Calculated properties

[DFT-r2SCAN] CsYHgF6 (Imma, orthorhombic): electric field gradient Vzz at Hg = -17.9 ×10²¹ V/m², η of the EFG at Hg = 0.77, modulus of the mercury nuclear quadrupole coupling e²Qq/h = 168 MHz, maximum mercury nuclear quadrupole resonance (NQR) frequency = 91.7 MHz
[DFT-r2SCAN] CaIrGaAl (C2/m, monoclinic): electric field gradient Vzz at Ir = 13.7 ×10²¹ V/m², η of the EFG at Ir = 0.28
[DFT-r2SCAN] Li2UNpN4 (I-4m2, tetragonal): uranium site moment = 0.13 μ_B, neptunium site moment = 2.51 μ_B
[HSE06 + SOC] CdSiAsP (Cc): Seebeck coefficient α (undoped, direction of maximum σ, T = 900 K) = -193 uV/K
[r2SCAN with HSE06 band edges] YVO4 (Cmcm, orthorhombic), vanadium-on-Y antisite defect, in the growth that favours it most: formation energy at the VBM for charge state +2 = -3.78 eV, formation energy at the VBM for charge state +1 = -2.03 eV, formation energy at the VBM for charge state 0 = 0.71 eV, formation energy at the VBM for charge state -1 = 4.54 eV
[r2SCAN with HSE06 band edges] Si2ON2 (Cmc21, orthorhombic), S replacing O, in the growth that favours it most: formation energy ΔEf with the Fermi level at the center of the bandgap = 0.62 eV
[DFT-r2SCAN] NdOsSi3 (I4mm, tetragonal): electric field gradient Vzz at Os = -6.14 ×10²¹ V/m², η of the EFG at Os = 0.00, modulus of the osmium nuclear quadrupole coupling e²Qq/h = 128 MHz, maximum osmium nuclear quadrupole resonance (NQR) frequency = 63.8 MHz
[DFT-r2SCAN] SiNF (Pmn21, orthorhombic) (remark: signs depend on the cell's orientation): second-order non-linear optical coefficient d31 = -0.89 pm/V, second-order non-linear optical coefficient d33 = 0.62 pm/V, second-order non-linear optical coefficient d32 = 0.21 pm/V